formula; symmetry; functional; remark; energy of mixing from Ga7N3As4 and Ga7N3Sb4 in the R3 structure [meV/atom]
As2 Ga7 N3 Sb2; P1, no. 1; rMS-RPBEl; doubtful: it includes the strain energy of another functional's geometry; 17.84